DFT results

We ran r²SCAN+rVV10 on a cubic KCl(100)/cubic AlAs(110) stack and found that its work of separation W_sep is 0.279 J m-2, its shortest interatomic distance across the interface is 2.29 angstrom and its interface dipole potential is -1.82 eV.
We ran r²SCAN+rVV10 on P6222 TaGe2(0001) on P-6m2 WC(11-20) and found that its work of separation W_sep is 3.99 J m-2, its shortest interatomic distance across the interface is 2.12 angstrom and its V_CPD is -0.131 eV.
We ran r²SCAN+rVV10 on a cubic CoSi(110)/fcc Cu(110) stack and found that its work of separation W_sep is 3.26 J m-2, its shortest interatomic distance across the interface is 2.30 angstrom and its V_CPD is 0.555 eV.
We ran r²SCAN+rVV10 on I4/mmm SrO2(001) on Pm-3m BaSnO3(100) and found that its work of separation W_sep is 0.921 J m-2, its shortest interatomic distance across the interface is 2.17 angstrom and its interface dipole potential is -0.369 eV.
When a trigonal CaMg2N2(0001)/cubic Ge(111) stack, fit 2 is calculated with r²SCAN+rVV10, the work of separation W_sep is 1.13 J m-2, the shortest interatomic distance across the interface is 1.88 angstrom and the interface dipole potential is -1.96 eV.
When a fcc Pd(110)/thortveitite-type In2Si2O7(110) stack is calculated with r²SCAN+rVV10 (remark: this method failed a lab check: work of separation), the work of separation W_sep is 1.59 J m-2.
We ran r²SCAN+rVV10 on an α-Th(111)/hexagonal Hf(0001) stack and found that its work of separation W_sep is 2.93 J m-2, its shortest interatomic distance across the interface is 3.00 angstrom and its V_CPD is -1.02 eV.
We ran r²SCAN+rVV10 on Pm-3m YPt3(100) on I4/mmm Ba3In2O6(001) (remark: this method failed a lab check: work of separation) and found that its work of separation W_sep is 2.25 J m-2.
We ran r²SCAN+rVV10 on an orthorhombic SiSe2(010)/cubic ZnSe(110) stack and found that its work of separation W_sep is 0.151 J m-2, its shortest interatomic distance across the interface is 3.52 angstrom and its interface dipole potential is -0.135 eV.
We ran r²SCAN+rVV10 on a cubic Sc4C3(100)/orthorhombic Ag2BaSnSe4(001) stack and found that its work of separation W_sep is 1.88 J m-2, its shortest interatomic distance across the interface is 2.24 angstrom and its interface dipole potential is -0.761 eV.
We ran r²SCAN+rVV10 on a rhombohedral AlF3(01-12)/trigonal BaMg2Bi2(10-11) stack, fit 3 and found that its work of separation W_sep is 0.544 J m-2, its shortest interatomic distance across the interface is 1.96 angstrom and its interface dipole potential is 0.511 eV.
When a hexagonal Mg(0001)/L21 Co2MnSn(111) stack is calculated with r²SCAN+rVV10, the work of separation W_sep is 2.92 J m-2, the shortest interatomic distance across the interface is 2.45 angstrom and the V_CPD is -0.216 eV.
We ran r²SCAN+rVV10 on a hexagonal NbSe2(0001)/monoclinic Cu2SnS3(010) stack (remark: this method failed a lab check: work of separation) and found that its work of separation W_sep is 0.409 J m-2.
We ran r²SCAN+rVV10 on Pnma SrCO3(100) on Pnma Ca2Ge(100) and found that its work of separation W_sep is 0.772 J m-2, its shortest interatomic distance across the interface is 2.25 angstrom and its interface dipole potential is -0.562 eV.
When a rutile RuO2(100)/rhombohedral BiI3(01-12) stack is calculated with r²SCAN+rVV10 (remark: this method failed a lab check: work of separation), the work of separation W_sep is 0.466 J m-2.
When a tetragonal BaZrN2(001)/orthorhombic Sr2Si(001) stack is calculated with r²SCAN+rVV10, the work of separation W_sep is 0.852 J m-2, the shortest interatomic distance across the interface is 2.55 angstrom and the interface dipole potential is -1.34 eV.
We ran r²SCAN+rVV10 on a hexagonal Zr5Si3(10-10)/hexagonal GaN(11-20) stack (remark: this method failed a lab check: work of separation) and found that its work of separation W_sep is 3.05 J m-2.
When I4/mmm In(001) on Pm-3m TbHg(100) is calculated with r²SCAN+rVV10, the work of separation W_sep is 2.28 J m-2, the shortest interatomic distance across the interface is 3.18 angstrom and the V_CPD is 0.602 eV.
We ran r²SCAN+rVV10 on a hexagonal ScTe(10-10)/fcc Rh(110) stack and found that its work of separation W_sep is 2.70 J m-2, its shortest interatomic distance across the interface is 2.47 angstrom and its V_CPD is -0.918 eV.
We ran r²SCAN+rVV10 on a tetragonal FeGa3(001)/pyrite-type RuTe2(100) stack and found that its work of separation W_sep is 1.85 J m-2, its shortest interatomic distance across the interface is 2.38 angstrom and its interface dipole potential is -0.473 eV.
When a hexagonal Ta4AlC3(0001)/orthorhombic ZrTe5(010) stack is calculated with r²SCAN+rVV10, the work of separation W_sep is 1.86 J m-2, the shortest interatomic distance across the interface is 2.71 angstrom and the V_CPD is 0.439 eV.
When a hexagonal BaAgP(10-10)/cubic Ge(100) stack is calculated with r²SCAN+rVV10, the work of separation W_sep is 1.24 J m-2, the shortest interatomic distance across the interface is 2.38 angstrom and the interface dipole potential is -1.05 eV.
When a rhombohedral GeTe(11-20)/β-Ba2TiO4(10-1) stack is calculated with r²SCAN+rVV10, the work of separation W_sep is 0.853 J m-2, the shortest interatomic distance across the interface is 1.87 angstrom and the interface dipole potential is 2.08 eV.
When a cubic TiN(100)/cubic Laves phase HfMo2(110) stack is calculated with r²SCAN+rVV10, the work of separation W_sep is 3.14 J m-2, the shortest interatomic distance across the interface is 2.11 angstrom and the V_CPD is -1.22 eV.